First-principles data

α-cristobalite SiO2(101) with 4.9 single silanols per nm², band of the O-H stretch of OH bonded to Si (one mode per cell) at the reacting site after the step O-MoOCl3* + H2S → O-MoOCl2(SH)* + HCl (earlier: MoOCl4 binds at O-H and loses Cl as HCl), 1.6 nm² cell
functional: r²SCAN+rVV10
remark: such values missed their lab check in r2SCAN+rVV10; the product may have lower forms
vibrational frequency in the harmonic approximation: 3804 1/cm
fundamental frequency in the Morse oscillator model: 3617 1/cm
harmonic vibrational frequency upon H-to-D isotopic substitution: 2770 1/cm

β-Si3N4(0001) with 6.0 NH2/nm² and 6.0 NH/nm², band of the umbrella of CH3 bonded to C (one mode per cell) at the reacting site after the step N-H* + Ru(EtCp)(dmpd) → N-Ru(EtCp)* + Hdmpd (dmpd = 2,4-dimethylpentadienyl), cell area 1.5 nm²
functional: PBEsol
remark: such values missed their lab check in r2SCAN+rVV10; the product may have lower forms
vibrational frequency in the harmonic approximation: 1330 1/cm

otherwise hydrogen-terminated Si(110) surface, band of the bend of GeH bonded to Ge and two Si (2 modes per cell) at the reacting site after the step BH3(g) → BH2* + H* (at two bonded surface atoms (bare Ge and bare Ge)), cell area 1.3 nm²
functional: rev-vdW-DF2
remark: the product may have lower forms
intensity-weighted centroid of the harmonic frequencies: 554 1/cm

InGaZnO4 (amorphous, surface OH: 6.9 nm⁻²), band of the O-H stretch of OH bonded to Ga (one mode per cell) at the reacting site before the step O-H* + Si(OEt)4 → O-Si(OEt)3* + EtOH, cell area 1.2 nm²
functional: rev-vdW-DF2
remark: such values missed their lab check in r2SCAN+rVV10; one small patch, and a learned potential made the glass
vibrational frequency in the harmonic approximation: 3670 1/cm